DFT results

Calculations on triclinic C₁₄H₁₃NO₅ (P-1) with r2SCAN+rVV10 yield an electron density of states mass of 9.3 m_e, an effective density of conduction states at 300 K of 7.2e+20 per cm³, a distance to the next conduction band of 0.05 eV, a hole mass of 11 m_e, a hole density of states mass of 9.1 m_e and an effective density of valence states at 300 K of 6.9e+20 per cm³.